Computed values

Crystal & Symmetry & System & Functional & Remark & Result \\
\hline
HMnNiO3 & Cmc2_1, orthorhombic & - & r2SCAN+rVV10 & - & maximum local spin moment 3.365 Bohr magnetons \\
Zn2Cd2SSe3 & Amm2, orthorhombic & Te substituting for Se (site 2 of 2), substitution level 1/12 & PBEsol & - & energy of substitution 0.6 eV \\
PtPd7W & Imm2, orthorhombic & - & PET-OMAD-S (machine-learned potential) & - & atomic volume 15 Å³ per atom \\
ZnHgCd2Te4 & Pmm2, orthorhombic & neutral Cd-site vacancy, supercell size: 32 atoms, reference: pure elements & HSE06 & doubtful: it includes the strain energy of another functional's geometry & defect formation energy 2.9 eV \\
ZnMn8Ti2Hf & P3m1, trigonal & W substituting for Mn (next to 3 Hf, 6 Mn and 3 Ti), 12.5% W doping & PBEsol & - & DOS within ~0.4 eV of E_F 1.092 states/eV per atom \\
YRuAl11 & C2/m & Lu substituting for Y, 1 in 4 & r2SCAN+SOC & doubtful: it includes the strain energy of another functional's geometry & energy of substitution 0.4 eV \\
TaW3S5Se3 & P1 & neutral Se vacancy (site 1 of 3), 24-atom cell & N12 & - & DOS within ~0.4 eV of E_F 0.326 states/eV per atom \\
ReNaO4 (001) surface & I4_1/a, tetragonal & film 8.7 angstroms in thickness & r²SCAN & - & mean distance to the closest neighbouring atom 1.863 Å; extent of the slab's atomic coordinates along the surface normal 7.824 Å; shortest nearest-neighbor distance 1.731 Å \\
Sn2Ti (010) surface & Fddd, orthorhombic & film 9.7 angstroms in thickness & GAM & - & DOS within ~0.2 eV of E_F 0.909 states/eV per atom \\
Ni4ScLa & F-43m, cubic & Hf substituting for Sc, substitution level 1/4 & PBEsol & - & energy of substitution 0.5 eV \\
C3N2H4I & C2/m, monoclinic & nanosheet, thickness of 2 layers & HSE06+D3 & - & valence band maximum below the vacuum level 6.2 eV \\
ordered TiSi0.5Ge1.5 & C2, monoclinic & - & r²SCAN & - & atomic volume 15 Å³ per atom \\
NiTaSi & P-62m, hexagonal & As substituting for Si (next to 3 Ni and 6 Ta), 16.7% As doping & TPSS & - & DOS within ~0.4 eV of E_F 0.684 states/eV per atom \\
Al2Au2MgBa (11-20) surface & P-3m1, trigonal & film 6.7 angstroms in thickness & HSE06 & doubtful: it includes the strain energy of another functional's geometry & surface energy per unit area 0.9 J m-2 \\
AlSc2N & P6_3/mmc, hexagonal & - & BLYP & - & DOS within ~0.4 eV of E_F 0.569 states/eV per atom \\
ZnBeI4 & C2, monoclinic & S substituting for I, substitution level 1/24 & HSE06+D3 & - & lattice parameter a 6.047 Å; b lattice parameter 6.374 Å; lattice parameter c 11.89 Å; mean dopant–neighbour distance over the 2 closest atoms 2.182 Å; relative change in volume per atom -1.812 % \\
Co3Fe (100) surface & I4/mmm, tetragonal & film 3.5 angstroms in thickness & PBEsol & - & DOS within ~0.2 eV of E_F 1.245 states/eV per atom; spin polarization ratio near the Fermi energy -65.83 %; maximum local spin moment 2.854 Bohr magnetons \\
reidite (ZrSiO4) & - & Cd substituting for Si, substitution level 1/8 & TM & - & total spin moment per cell 1.999 Bohr magnetons; maximum local spin moment 0.202 Bohr magnetons \\
Mo2TiHfN2 & Pm, monoclinic & neutral B interstitial defect, 24 atoms/cell & PBEsol & - & DOS within ~0.4 eV of E_F 0.466 states/eV per atom \\
Ca3YZr2N6 & C2/m & (010) surface, 5.0 Å film & r2SCAN+D3(BJ) & - & DOS within ~0.2 eV of E_F 0.573 states/eV per atom \\
CaIr2Sn2 & P4/nmm & (110) surface, 6.5 Å film & SCAN+rVV10 & - & DOS within ~0.2 eV of E_F 0.521 states/eV per atom \\
AlAg (0001) surface & P6_3/m, hexagonal & film 9.4 angstroms in thickness & r²SCAN & - & extent of the slab's atomic coordinates along the surface normal 7.027 Å \\
MgRbSbBr6 & P312, trigonal & Te substituting for Br, 5.56% Te doping & PBEsol+D3(BJ) & - & total spin moment per cell 1 Bohr magnetons; maximum local spin moment 0.354 Bohr magnetons \\
Zn2Hg2MgSe5 (100) surface & I-4m2, tetragonal & film 4.2 angstroms in thickness & HSE06 & - & calculated energy gap 2.5 eV \\